Relaxed structures from a DFT study of Mn at the coincidence interface of Ir(111) with two sheets of graphene

They can include metastable forms and reference structures, such as a clean host or a free molecule. Learned potentials proposed many of the starting structures, and made any amorphous part.

A periodic cell (Ir107Mn, net moment 2.7 μB), relaxed in r2SCAN+rVV10:
108
Lattice="11.4992 0 0 0 11.4992 0 0 0 11.4992" pbc="T T T"
Ir 3.842 0 0.001
Mn 7.665 0 0
Ir 11.489 -0.001 -0.001
Ir 1.916 1.916 0
Ir 5.756 1.909 0
Ir 9.575 1.909 0
Ir 0.003 3.837 0
Ir 3.829 3.837 0
Ir 7.666 3.822 0.001
Ir 1.916 5.749 0
Ir 5.75 5.749 0
Ir 9.581 5.749 0
Ir 0.003 7.662 0.001
Ir 3.829 7.662 0
Ir 7.666 7.676 0
Ir 1.916 9.583 0
Ir 5.756 9.59 0
Ir 9.575 9.589 0.001
Ir 1.916 0 1.915
Ir 5.755 0 1.911
Ir 9.576 -0.001 1.911
Ir 3.835 1.916 1.916
Ir 7.666 1.91 1.911
Ir 11.497 1.916 1.917
Ir 1.916 3.833 1.919
Ir 5.749 3.831 1.917
Ir 9.582 3.83 1.916
Ir 0 5.75 1.919
Ir 3.833 5.749 1.919
Ir 7.666 5.75 1.915
Ir 1.916 7.666 1.919
Ir 5.749 7.668 1.917
Ir 9.582 7.668 1.917
Ir 3.835 9.582 1.917
Ir 7.666 9.589 1.91
Ir 11.497 9.583 1.917
Ir 0.003 0 3.837
Ir 3.829 0 3.837
Ir 7.665 0 3.824
Ir 1.916 1.918 3.834
Ir 5.749 1.917 3.831
Ir 9.582 1.916 3.831
Ir 3.834 3.832 3.832
Ir 7.666 3.837 3.837
Ir 11.497 3.831 3.832
Ir 1.916 5.749 3.834
Ir 5.747 5.749 3.834
Ir 9.584 5.749 3.834
Ir 3.834 7.667 3.832
Ir 7.666 7.662 3.837
Ir 11.497 7.668 3.832
Ir 1.916 9.58 3.834
Ir 5.749 9.583 3.831
Ir 9.582 9.583 3.831
Ir 1.916 0 5.75
Ir 5.75 0 5.749
Ir 3.832 1.918 5.75
Ir 7.666 1.916 5.75
Ir 1.916 3.833 5.75
Ir 5.747 3.833 5.75
Ir 9.584 3.833 5.75
Ir 0.001 5.749 5.749
Ir 7.666 5.749 5.75
Ir 1.916 7.665 5.75
Ir 5.747 7.665 5.75
Ir 9.584 7.665 5.75
Ir 0 9.581 5.75
Ir 3.832 9.58 5.75
Ir 7.665 9.583 5.75
Ir 9.581 0 5.75
Ir 0 1.918 5.75
Ir 3.832 5.75 5.75
Ir 0.003 0 7.663
Ir 3.829 0 7.662
Ir 7.666 0 7.676
Ir 1.916 1.918 7.666
Ir 5.75 1.916 7.669
Ir 9.582 1.916 7.668
Ir 3.834 3.831 7.668
Ir 7.666 3.837 7.662
Ir 11.497 3.832 7.668
Ir 1.916 5.75 7.665
Ir 5.747 5.75 7.666
Ir 9.585 5.749 7.666
Ir 3.834 7.668 7.668
Ir 7.666 7.662 7.662
Ir 11.497 7.667 7.667
Ir 1.916 9.58 7.666
Ir 5.749 9.583 7.668
Ir 9.582 9.582 7.668
Ir 1.916 -0.001 9.584
Ir 5.755 0 9.589
Ir 9.576 -0.001 9.589
Ir 3.835 1.916 9.583
Ir 7.666 1.91 9.59
Ir 11.497 1.916 9.583
Ir 1.916 3.833 9.581
Ir 5.749 3.831 9.583
Ir 9.582 3.831 9.583
Ir -0.001 5.749 9.581
Ir 3.832 5.749 9.581
Ir 7.665 5.749 9.584
Ir 1.916 7.666 9.581
Ir 5.75 7.669 9.583
Ir 9.582 7.668 9.583
Ir 3.835 9.583 9.583
Ir 7.666 9.589 9.589
Ir 11.496 9.582 9.583

A periodic cell (Ir108Mn, net moment 2.1 μB), relaxed in r2SCAN+rVV10:
109
Lattice="11.4992 0 0 0 11.4992 0 0 0 11.4992" pbc="T T T"
Ir 0.014 0.02 0.007
Ir 3.817 0.022 0.007
Ir 0.015 3.824 0.007
Ir 3.816 3.823 0.007
Mn 1.915 1.924 1.908
Ir 4.169 1.922 1.911
Ir 7.665 1.922 1.909
Ir 11.16 1.923 1.906
Ir 5.782 3.889 1.909
Ir 9.549 3.889 1.909
Ir 1.915 4.176 1.909
Ir 3.881 5.788 1.908
Ir 7.665 5.763 1.908
Ir 11.448 5.79 1.908
Ir 1.915 7.672 1.909
Ir 5.755 7.672 1.908
Ir 9.574 7.673 1.909
Ir 3.881 9.555 1.909
Ir 7.664 9.581 1.909
Ir 11.449 9.556 1.909
Ir 1.915 11.169 1.908
Ir 5.78 11.455 1.908
Ir 9.548 11.455 1.908
Ir 0.014 0.022 3.81
Ir 3.816 0.021 3.811
Ir 0.013 3.823 3.81
Ir 3.816 3.825 3.81
Ir 7.665 3.848 3.836
Ir 5.758 5.765 3.831
Ir 9.572 5.764 3.831
Ir 3.841 7.672 3.836
Ir 7.665 7.672 3.823
Ir 11.489 7.672 3.835
Ir 5.758 9.579 3.831
Ir 9.572 9.58 3.831
Ir 7.665 11.495 3.836
Ir 5.782 1.923 3.875
Ir 9.549 1.922 3.873
Ir 1.915 5.788 3.875
Ir 1.914 9.555 3.873
Ir 1.917 1.923 4.16
Ir 7.665 1.922 5.75
Ir 7.665 5.758 5.743
Ir 1.914 7.672 5.749
Ir 5.75 7.671 5.744
Ir 9.578 7.672 5.744
Ir 7.665 9.586 5.744
Ir 5.757 0 5.751
Ir 9.572 0 5.751
Ir 3.882 1.921 5.775
Ir 11.45 1.922 5.774
Ir 5.758 3.845 5.751
Ir 9.571 3.846 5.751
Ir 1.915 3.888 5.775
Ir 3.838 5.765 5.751
Ir 11.49 5.765 5.752
Ir 3.837 9.579 5.752
Ir 11.491 9.579 5.751
Ir 1.915 11.456 5.774
Ir 7.665 0.007 7.658
Ir 1.915 1.922 7.658
Ir 5.755 1.923 7.659
Ir 9.574 1.922 7.657
Ir 3.841 3.848 7.659
Ir 7.665 3.838 7.658
Ir 11.488 3.849 7.658
Ir 1.915 5.762 7.658
Ir 5.75 5.758 7.659
Ir 9.579 5.757 7.658
Ir 0 7.673 7.658
Ir 3.83 7.671 7.658
Ir 7.665 7.672 7.658
Ir 1.915 9.582 7.658
Ir 5.75 9.587 7.658
Ir 9.579 9.587 7.657
Ir 3.841 11.495 7.658
Ir 11.488 11.496 7.657
Ir 3.88 1.923 9.542
Ir 11.447 1.924 9.541
Ir 1.915 3.888 9.542
Ir 1.915 11.455 9.541
Ir 5.758 -0.001 9.565
Ir 9.572 0 9.565
Ir 7.664 1.923 9.566
Ir 5.757 3.845 9.565
Ir 9.572 3.845 9.565
Ir 3.838 5.765 9.566
Ir 7.664 5.758 9.573
Ir 11.492 5.766 9.564
Ir 1.916 7.673 9.567
Ir 5.751 7.672 9.572
Ir 9.579 7.673 9.572
Ir 3.839 9.579 9.565
Ir 7.664 9.586 9.573
Ir 11.491 9.579 9.565
Ir 1.913 1.922 11.155
Ir 5.781 1.923 11.443
Ir 9.547 1.922 11.441
Ir 1.916 5.789 11.443
Ir 1.915 9.556 11.442
Ir 7.665 3.849 11.48
Ir 5.758 5.765 11.485
Ir 9.572 5.765 11.485
Ir 3.841 7.672 11.481
Ir 7.665 7.672 11.493
Ir 11.488 7.672 11.48
Ir 5.758 9.58 11.485
Ir 9.571 9.579 11.485
Ir 7.664 11.496 11.48

A periodic cell (C64Ir77Mn, net moment 3.3 μB), relaxed in r2SCAN+rVV10 with the first 45 atoms held:
142
Lattice="9.4881 2.3477 0 -6.7772 7.0431 0 0 0 21.2201" pbc="T T T"
C 3.05 2.923 15.639
C 5.421 3.511 15.639
C 4.066 3.901 15.63
C 3.727 5.27 15.639
C 1.017 0.967 15.684
C 3.389 1.554 15.655
C 5.76 2.142 15.655
C 0.678 2.336 15.676
C -0.678 2.728 15.681
C 8.132 2.728 15.684
C 1.695 3.314 15.655
C -1.017 4.097 15.677
C 7.792 4.097 15.676
C -2.373 4.488 15.678
C 6.437 4.489 15.655
C 1.356 4.683 15.658
C 0 5.075 15.678
C 2.372 5.661 15.655
C -2.712 5.858 15.677
C 6.098 5.858 15.658
C -4.067 6.249 15.681
C 4.743 6.248 15.655
C -0.339 6.445 15.677
C -1.695 6.837 15.678
C 2.033 7.031 15.676
C 0.677 7.423 15.681
C -4.405 7.619 15.676
C 4.404 7.618 15.676
C 3.049 8.009 15.684
C -2.033 8.207 15.658
C 0.338 8.793 15.676
C 2.71 9.379 15.696
Ir -1.356 2.334 19.129
Ir 1.353 2.339 19.13
Ir 4.063 2.337 19.133
Ir 6.775 2.333 19.13
Ir -2.71 4.682 19.129
Ir 0 4.686 19.129
Ir 2.712 4.686 19.133
Ir 5.422 4.681 19.133
Ir -4.069 7.033 19.129
Ir -1.358 7.031 19.129
Ir 1.357 7.033 19.129
Ir 4.069 7.032 19.13
Ir 2.71 9.379 19.128
Ir -0.001 1.554 0.077
Ir 2.707 1.552 0.086
Ir 5.422 1.554 0.077
Ir -1.357 3.902 0.08
Ir 1.354 3.905 0.086
Ir 4.068 3.901 0.086
Ir 6.779 3.902 0.078
Ir -5.424 6.249 0.078
Ir -2.712 6.249 0.08
Ir -0.001 6.252 0.077
Ir 2.711 6.252 0.077
Ir 5.422 6.251 0.08
Ir 1.355 8.598 0.084
Ir 1.358 0.773 2.279
Ir -2.71 3.119 2.282
Ir -0.001 3.117 2.281
Ir 2.711 3.12 2.279
Ir 5.42 3.121 2.278
Ir 8.133 3.117 2.283
Ir -4.067 5.467 2.282
Ir -1.354 5.468 2.281
Ir 1.355 5.465 2.278
Ir 4.065 5.47 2.281
Ir -2.707 7.815 2.281
Ir 0.002 7.816 2.283
Ir 2.708 7.816 2.283
Ir -1.354 2.324 4.513
Ir 1.356 2.337 4.508
Ir 4.066 2.334 4.507
Ir 6.779 2.336 4.507
Ir -2.71 4.683 4.51
Ir 0 4.682 4.509
Ir 2.713 4.682 4.507
Ir 5.422 4.684 4.508
Ir -4.064 7.03 4.509
Ir -1.346 7.037 4.513
Ir 1.355 7.032 4.508
Ir 4.057 7.035 4.512
Ir 2.711 9.377 4.508
Ir 0.006 1.536 6.709
Ir 2.706 1.55 6.702
Ir 5.435 1.565 6.71
Ir -1.357 3.89 6.708
Ir 1.36 3.907 6.702
Ir 4.072 3.896 6.701
Ir 6.79 3.894 6.71
Ir -5.433 6.24 6.711
Ir -2.699 6.251 6.709
Ir 0.001 6.263 6.711
Ir 2.695 6.251 6.709
Ir 5.415 6.253 6.708
Mn 1.356 8.596 6.709
Ir 1.347 0.759 8.868
Ir -2.717 3.125 8.875
Ir 0.008 3.12 8.87
Ir 2.713 3.117 8.87
Ir 5.436 3.118 8.872
Ir 8.14 3.101 8.861
Ir -4.059 5.469 8.872
Ir -1.355 5.457 8.876
Ir 1.351 5.48 8.872
Ir 4.063 5.461 8.872
Ir -2.714 7.816 8.871
Ir 0.013 7.831 8.863
Ir 2.689 7.82 8.861
C 2.41 0.616 12.343
C 4.783 1.202 12.32
C -1.655 1.788 12.348
C 7.156 1.788 12.347
C 2.071 1.985 12.338
C 0.716 2.375 12.347
C 4.444 2.571 12.315
C 3.088 2.963 12.315
C -1.994 3.157 12.327
C 6.817 3.158 12.341
C -3.35 3.549 12.317
C 5.461 3.549 12.316
C 0.378 3.745 12.329
C -0.978 4.136 12.325
C 2.75 4.333 12.314
C 1.395 4.723 12.32
C -3.688 4.92 12.321
C 5.123 4.919 12.313
C -5.044 5.312 12.339
C 3.767 5.311 12.311
C -1.316 5.506 12.313
C -2.672 5.898 12.321
C 1.057 6.094 12.326
C -0.299 6.484 12.325
C 3.428 6.681 12.333
C 2.073 7.072 12.343
C -3.011 7.267 12.323
C -0.638 7.854 12.328
C 0.039 0.028 12.37
C -0.3 1.397 12.363
C -5.383 6.681 12.357
C 1.735 8.441 12.36

A periodic cell (C64Ir77Mn, net moment 3.3 μB), relaxed in r2SCAN+rVV10 with the first 45 atoms held:
142
Lattice="9.4881 2.3477 0 -6.7772 7.0431 0 0 0 21.2201" pbc="T T T"
C 3.05 2.923 15.639
C 5.421 3.511 15.639
C 4.066 3.901 15.63
C 3.727 5.27 15.639
C 1.017 0.967 15.684
C 3.389 1.554 15.655
C 5.76 2.142 15.655
C 0.678 2.336 15.676
C -0.678 2.728 15.681
C 8.132 2.728 15.684
C 1.695 3.314 15.655
C -1.017 4.097 15.677
C 7.792 4.097 15.676
C -2.373 4.488 15.678
C 6.437 4.489 15.655
C 1.356 4.683 15.658
C 0 5.075 15.678
C 2.372 5.661 15.655
C -2.712 5.858 15.677
C 6.098 5.858 15.658
C -4.067 6.249 15.681
C 4.743 6.248 15.655
C -0.339 6.445 15.677
C -1.695 6.837 15.678
C 2.033 7.031 15.676
C 0.677 7.423 15.681
C -4.405 7.619 15.676
C 4.404 7.618 15.676
C 3.049 8.009 15.684
C -2.033 8.207 15.658
C 0.338 8.793 15.676
C 2.71 9.379 15.696
Ir -1.356 2.334 19.129
Ir 1.353 2.339 19.13
Ir 4.063 2.337 19.133
Ir 6.775 2.333 19.13
Ir -2.71 4.682 19.129
Ir 0 4.686 19.129
Ir 2.712 4.686 19.133
Ir 5.422 4.681 19.133
Ir -4.069 7.033 19.129
Ir -1.358 7.031 19.129
Ir 1.357 7.033 19.129
Ir 4.069 7.032 19.13
Ir 2.71 9.379 19.128
Ir -0.001 1.554 0.077
Ir 2.709 1.555 0.084
Ir 5.42 1.553 0.078
Ir -1.354 3.901 0.085
Ir 1.355 3.903 0.078
Ir 4.065 3.902 0.078
Ir 6.775 3.9 0.086
Ir -5.424 6.252 0.078
Ir -2.712 6.251 0.076
Ir -0.001 6.252 0.08
Ir 2.709 6.251 0.081
Ir 5.421 6.253 0.085
Ir 1.355 8.597 0.081
Ir 1.357 0.773 2.283
Ir -2.712 3.12 2.279
Ir -0.003 3.122 2.278
Ir 2.71 3.117 2.282
Ir 5.423 3.121 2.278
Ir 8.135 3.12 2.282
Ir -4.067 5.465 2.278
Ir -1.358 5.471 2.28
Ir 1.355 5.467 2.282
Ir 4.064 5.465 2.281
Ir -2.714 7.816 2.282
Ir -0.002 7.815 2.283
Ir 2.711 7.816 2.283
Ir -1.358 2.335 4.508
Ir 1.356 2.337 4.507
Ir 4.065 2.334 4.507
Ir 6.778 2.335 4.509
Ir -2.71 4.683 4.508
Ir -0.002 4.685 4.509
Ir 2.711 4.672 4.512
Ir 5.421 4.685 4.507
Ir -6.769 7.038 4.513
Ir -4.068 7.032 4.507
Ir -1.367 7.036 4.513
Ir 1.354 7.031 4.51
Ir 4.065 7.03 4.509
Ir 5.408 1.547 6.711
Ir 0.012 1.565 6.709
Mn 2.711 1.553 6.709
Ir -1.351 3.896 6.703
Ir 1.369 3.893 6.711
Ir 4.071 3.884 6.709
Ir 6.769 3.899 6.701
Ir 2.708 6.237 6.707
Ir -5.422 6.262 6.71
Ir -2.729 6.252 6.71
Ir -0.008 6.255 6.709
Ir 5.423 6.254 6.702
Ir 1.365 8.599 6.708
Ir 1.37 0.784 8.861
Ir -2.711 3.121 8.869
Ir 0.016 3.115 8.87
Ir 2.717 3.098 8.865
Ir 5.412 3.112 8.872
Ir 8.129 3.125 8.867
Ir -4.073 5.477 8.871
Ir -1.358 5.462 8.872
Ir 1.345 5.473 8.875
Ir 4.067 5.468 8.872
Ir -2.73 7.816 8.865
Ir 0.006 7.822 8.873
Ir 2.706 7.805 8.871
C 2.442 0.609 12.346
C 4.815 1.195 12.322
C -1.624 1.781 12.347
C 7.188 1.782 12.344
C 2.103 1.978 12.339
C 0.747 2.368 12.347
C 4.476 2.564 12.316
C 3.12 2.956 12.316
C -1.962 3.151 12.329
C 6.849 3.151 12.339
C -3.318 3.542 12.32
C 5.493 3.542 12.316
C 0.409 3.738 12.327
C -0.946 4.129 12.326
C 2.781 4.325 12.312
C 1.426 4.716 12.316
C -3.657 4.913 12.325
C 5.154 4.912 12.314
C -5.012 5.305 12.342
C 3.798 5.304 12.31
C -1.285 5.499 12.313
C -2.641 5.891 12.324
C 1.088 6.087 12.321
C -0.268 6.477 12.321
C 3.46 6.674 12.332
C 2.105 7.065 12.339
C -2.979 7.261 12.327
C -0.606 7.847 12.324
C 0.071 0.021 12.368
C -0.268 1.39 12.362
C -5.351 6.674 12.359
C 1.766 8.434 12.357

A periodic cell (C64Ir77Mn, net moment 3.3 μB), relaxed in r2SCAN+rVV10 with the first 45 atoms held:
142
Lattice="9.4881 2.3477 0 -6.7772 7.0431 0 0 0 21.2201" pbc="T T T"
C 3.05 2.923 15.639
C 5.421 3.511 15.639
C 4.066 3.901 15.63
C 3.727 5.27 15.639
C 1.017 0.967 15.684
C 3.389 1.554 15.655
C 5.76 2.142 15.655
C 0.678 2.336 15.676
C -0.678 2.728 15.681
C 8.132 2.728 15.684
C 1.695 3.314 15.655
C -1.017 4.097 15.677
C 7.792 4.097 15.676
C -2.373 4.488 15.678
C 6.437 4.489 15.655
C 1.356 4.683 15.658
C 0 5.075 15.678
C 2.372 5.661 15.655
C -2.712 5.858 15.677
C 6.098 5.858 15.658
C -4.067 6.249 15.681
C 4.743 6.248 15.655
C -0.339 6.445 15.677
C -1.695 6.837 15.678
C 2.033 7.031 15.676
C 0.677 7.423 15.681
C -4.405 7.619 15.676
C 4.404 7.618 15.676
C 3.049 8.009 15.684
C -2.033 8.207 15.658
C 0.338 8.793 15.676
C 2.71 9.379 15.696
Ir -1.356 2.334 19.129
Ir 1.353 2.339 19.13
Ir 4.063 2.337 19.133
Ir 6.775 2.333 19.13
Ir -2.71 4.682 19.129
Ir 0 4.686 19.129
Ir 2.712 4.686 19.133
Ir 5.422 4.681 19.133
Ir -4.069 7.033 19.129
Ir -1.358 7.031 19.129
Ir 1.357 7.033 19.129
Ir 4.069 7.032 19.13
Ir 2.71 9.379 19.128
Ir -0.001 1.555 0.077
Ir 2.709 1.556 0.081
Ir 5.42 1.554 0.081
Ir -1.356 3.903 0.083
Ir 1.353 3.902 0.077
Ir 4.066 3.902 0.081
Ir 6.776 3.903 0.078
Ir -5.421 6.25 0.086
Ir 2.708 6.25 0.086
Ir -2.711 6.25 0.077
Ir -0.002 6.251 0.076
Ir 5.421 6.25 0.077
Ir 1.354 8.601 0.086
Ir 1.353 0.776 2.282
Ir -2.709 3.122 2.282
Ir -0.004 3.122 2.283
Ir 2.709 3.12 2.282
Ir 5.422 3.121 2.281
Ir 8.132 3.117 2.279
Ir -4.069 5.47 2.278
Ir -1.356 5.465 2.282
Ir 1.357 5.469 2.278
Ir 4.069 5.468 2.281
Ir -2.711 7.815 2.282
Ir -0.003 7.813 2.281
Ir 2.71 7.816 2.28
Ir -1.357 2.338 4.507
Ir 1.344 2.341 4.512
Ir 4.065 2.337 4.509
Ir 6.775 2.335 4.509
Ir -2.71 4.685 4.507
Ir -0.001 4.683 4.507
Ir 2.712 4.684 4.508
Ir 5.43 4.691 4.511
Ir -4.068 7.033 4.509
Ir -1.355 7.021 4.513
Ir 1.354 7.034 4.508
Ir 4.064 7.031 4.508
Ir 2.712 9.379 4.508
Ir 5.418 1.545 6.708
Ir -0.017 1.559 6.708
Ir 2.704 1.561 6.708
Mn -1.356 3.902 6.711
Ir 1.343 3.895 6.711
Ir 4.076 3.905 6.707
Ir 6.777 3.918 6.71
Ir -5.417 6.244 6.701
Ir -2.699 6.241 6.711
Ir 0.004 6.232 6.71
Ir 2.703 6.246 6.702
Ir 5.433 6.261 6.709
Ir 1.356 8.604 6.701
Ir 1.353 0.765 8.867
Ir -2.697 3.135 8.865
Ir -0.017 3.125 8.863
Ir 2.72 3.124 8.874
Ir 5.422 3.113 8.874
Ir 8.13 3.136 8.867
Ir -4.056 5.461 8.871
Ir -1.351 5.45 8.866
Ir 1.344 5.459 8.872
Ir 4.06 5.471 8.872
Ir -2.721 7.819 8.875
Ir 0.001 7.82 8.87
Ir 2.707 7.816 8.866
C 2.418 0.613 12.34
C 4.791 1.2 12.312
C -1.648 1.785 12.345
C 7.164 1.786 12.341
C 2.079 1.982 12.333
C 0.723 2.373 12.346
C 4.452 2.569 12.305
C 3.096 2.96 12.307
C -1.986 3.155 12.328
C 6.825 3.155 12.334
C -3.342 3.547 12.318
C 5.469 3.547 12.306
C 0.385 3.742 12.329
C -0.97 4.133 12.327
C 2.758 4.33 12.309
C 1.402 4.721 12.318
C -3.681 4.918 12.324
C 5.13 4.917 12.308
C -5.036 5.309 12.342
C 3.774 5.309 12.307
C -1.308 5.504 12.316
C -2.665 5.895 12.323
C 1.064 6.091 12.325
C -0.291 6.482 12.323
C 3.436 6.679 12.334
C 2.081 7.069 12.342
C -3.004 7.265 12.32
C -0.63 7.851 12.32
C 0.047 0.026 12.369
C -0.292 1.395 12.361
C -5.375 6.678 12.358
C 1.742 8.438 12.359

A periodic cell (C64Ir77Mn, net moment 3.3 μB), relaxed in r2SCAN+rVV10 with the first 45 atoms held:
142
Lattice="9.4881 2.3477 0 -6.7772 7.0431 0 0 0 21.2201" pbc="T T T"
C 3.05 2.923 15.639
C 5.421 3.511 15.639
C 4.066 3.901 15.63
C 3.727 5.27 15.639
C 1.017 0.967 15.684
C 3.389 1.554 15.655
C 5.76 2.142 15.655
C 0.678 2.336 15.676
C -0.678 2.728 15.681
C 8.132 2.728 15.684
C 1.695 3.314 15.655
C -1.017 4.097 15.677
C 7.792 4.097 15.676
C -2.373 4.488 15.678
C 6.437 4.489 15.655
C 1.356 4.683 15.658
C 0 5.075 15.678
C 2.372 5.661 15.655
C -2.712 5.858 15.677
C 6.098 5.858 15.658
C -4.067 6.249 15.681
C 4.743 6.248 15.655
C -0.339 6.445 15.677
C -1.695 6.837 15.678
C 2.033 7.031 15.676
C 0.677 7.423 15.681
C -4.405 7.619 15.676
C 4.404 7.618 15.676
C 3.049 8.009 15.684
C -2.033 8.207 15.658
C 0.338 8.793 15.676
C 2.71 9.379 15.696
Ir -1.356 2.334 19.129
Ir 1.353 2.339 19.13
Ir 4.063 2.337 19.133
Ir 6.775 2.333 19.13
Ir -2.71 4.682 19.129
Ir 0 4.686 19.129
Ir 2.712 4.686 19.133
Ir 5.422 4.681 19.133
Ir -4.069 7.033 19.129
Ir -1.358 7.031 19.129
Ir 1.357 7.033 19.129
Ir 4.069 7.032 19.13
Ir 2.71 9.379 19.128
Ir -0.001 1.554 0.081
Ir 2.708 1.556 0.078
Ir 5.421 1.555 0.077
Ir -1.359 3.9 0.085
Ir 1.354 3.902 0.077
Ir 4.065 3.903 0.084
Ir 6.776 3.9 0.078
Ir 0.002 6.25 0.085
Ir -5.424 6.251 0.081
Ir -2.713 6.253 0.085
Ir 2.711 6.252 0.078
Ir 5.42 6.25 0.077
Ir 1.355 8.599 0.081
Ir 1.356 0.773 2.283
Ir -2.709 3.121 2.278
Ir 0.002 3.12 2.281
Ir 2.712 3.121 2.282
Ir 5.418 3.121 2.282
Ir 8.131 3.12 2.283
Ir -4.069 5.465 2.281
Ir -1.356 5.468 2.279
Ir 1.352 5.469 2.278
Ir 4.066 5.465 2.282
Ir -2.712 7.812 2.278
Ir -0.002 7.818 2.281
Ir 2.71 7.814 2.283
Ir -1.355 2.335 4.509
Ir 1.364 2.342 4.512
Ir 4.064 2.337 4.506
Ir 6.766 2.34 4.512
Ir -2.712 4.685 4.508
Ir -0.002 4.682 4.508
Ir 2.712 4.684 4.506
Ir 5.421 4.682 4.506
Ir -4.068 7.03 4.51
Ir -1.355 7.03 4.508
Ir 1.354 7.032 4.509
Ir 4.067 7.02 4.512
Ir 2.71 9.379 4.51
Ir 0.01 1.556 6.707
Ir 2.712 1.568 6.71
Ir 5.403 1.558 6.709
Ir -1.363 3.898 6.702
Ir 1.369 3.913 6.709
Mn 4.066 3.901 6.71
Ir 6.763 3.894 6.711
Ir -5.425 6.237 6.707
Ir 0.004 6.244 6.702
Ir 2.723 6.24 6.71
Ir 5.425 6.23 6.709
Ir -2.709 6.254 6.703
Ir 1.346 8.602 6.708
Ir 1.355 0.759 8.87
Ir -2.721 3.111 8.871
Ir -0.001 3.122 8.869
Ir 2.724 3.131 8.865
Ir 5.403 3.125 8.866
Ir 8.141 3.127 8.87
Ir 4.069 5.448 8.866
Ir -4.066 5.465 8.87
Ir -1.356 5.467 8.87
Ir 1.366 5.463 8.871
Ir -2.716 7.826 8.871
Ir -0.005 7.812 8.87
Ir 2.698 7.82 8.872
C 2.44 0.608 12.345
C 4.813 1.195 12.32
C -1.625 1.78 12.348
C 7.186 1.781 12.343
C 2.101 1.977 12.339
C 0.746 2.367 12.347
C 4.474 2.564 12.317
C 3.118 2.955 12.318
C -1.964 3.15 12.33
C 6.847 3.15 12.339
C -3.32 3.542 12.32
C 5.491 3.542 12.318
C 0.407 3.737 12.328
C -0.948 4.128 12.327
C 2.78 4.325 12.316
C 1.424 4.716 12.32
C -3.658 4.912 12.324
C 5.153 4.912 12.316
C -5.014 5.304 12.34
C 3.797 5.303 12.314
C -1.286 5.499 12.314
C -2.642 5.89 12.323
C 1.086 6.086 12.325
C -0.269 6.477 12.323
C 3.458 6.673 12.334
C 2.103 7.064 12.341
C -2.981 7.26 12.326
C -0.608 7.846 12.324
C 0.069 0.021 12.369
C -0.27 1.389 12.362
C -5.353 6.673 12.358
C 1.764 8.434 12.357
